Calculated properties

Calculations on a ferrous pyrophosphate(010) slab [C2/m] (4.0 Å film) with r2SCAN meta-GGA yield an electron affinity χ of 3.84 eV. With DFT-LDA, we obtain for Ca2Rh3Pt [R-3m] an electronic density of states near the Fermi level (within about 0.4 eV) of 0.890 states/eV per atom. Calculations on Sc_Ti in Mg2TiPd9 [P4/mmm] (1 in 4) with DFT (PBEsol) yield a substitution energy of -0.49 eV. Calculations on CrMnPd6 [P4/mmm] with r2SCAN+rVV10 yield an electronic density of states near the Fermi level (within about 0.4 eV) of 1.065 states/eV per atom, a DOS spin polarization near E_F of 22.54 % and a maximum spin magnetic moment on a single atom of 4.283 Bohr magnetons. With HSE06 hybrid DFT, we obtain for P_Te (next to 4 Cd) in Cd3HgSeTe3 [P3m1] (1 in 12) (remark: doubtful: it includes the strain energy of another functional's geometry) a substitution energy of 1.96 eV. With AM05, we obtain for Mg3Zn5O8 [Pm] a volume per atom of 12.0 A^3/atom. With PET-OMat-S (machine-learned potential), we obtain for Ge_i (q = 0) in HfTi2GeO8 [Pm] (24-atom cell, from the pure elements) a formation energy of 1.58 eV. Calculations on Mn_V (next to 3 C and 3 N) in Zr4V2C3N3 [P3m1] (1 in 6) with HSE06 hybrid DFT (remark: doubtful) yield a total spin moment per cell of 1.383 Bohr magnetons and a maximum spin magnetic moment on a single atom of 3.400 Bohr magnetons. With PBEsol+DMFT, we obtain for Cr_Co in CoPtF6 [R-3] (1 in 4) a largest paramagnetic-state d-shell local moment at long times of 2.967 Bohr magnetons and a largest instantaneous d-shell magnetic moment of 3.069 Bohr magnetons. Calculations on Y2Rh3Ge [R-3m] with HISS yield an electronic density of states near the Fermi level (within about 0.4 eV) of 0.382 states/eV per atom. With r2SCAN meta-GGA, we obtain for a Nb2WCN2(11-20) slab [P-6m2] (5.9 Å film) a γ_surf of 2.94 J/m^2. With HSE06 hybrid DFT, we obtain for Ge_Ga (site 1 of 4) in In4Ga4PSb7 [Pm] (1 in 8) a computed highest occupied to lowest unoccupied eigenvalue gap of 0.000 eV.